First-principles data

Calculations on orthorhombic YNiAlGa (space group Cmc2₁) with DFT (LDA) (remark: doubtful: it includes the strain energy of another functional's geometry) yield an energy of mixing from YNiGa2 and YNiAl2 in the Cmcm structure of -2.288 meV/atom.